Calculated properties

formula	symmetry	case	functional	result
GaCo3Mn2	Cmmm	(010)-oriented surface	r²SCAN	work function 4.59 eV
RhTa	P4/mmm	-	PBEsol	formation energy -0.48 eV/atom
Pt4Fe5	I4/mmm	(110)-oriented surface	RPBE	adsorption energy of H by RPBE -0.24 eV; adsorption energy of S by RPBE -1.50 eV; adsorption energy of H less that of S by RPBE 1.25 eV
Ag2BaLi5	Immm	-	r2SCAN+rVV10	bulk modulus 20 GPa